Computed values

Calculations on vacancy-assisted Bi migration in pentatitanium trisilicide (space group P6<sub>3</sub>/mcm, hexagonal) (occupying the Ti lattice site, associated with a missing Ti atom) with PBEsol on r²SCAN geometries (remark: not checked against measurements; activation energies built on it missed their lab check) yield a migration barrier (along [001]) of 2.49 eV, a upper bound on the migration barrier (in all three dimensions) of 3.50 eV and a top of the highest hop in which the guest moves (above the lowest guest-vacancy pair) of 2.49 eV.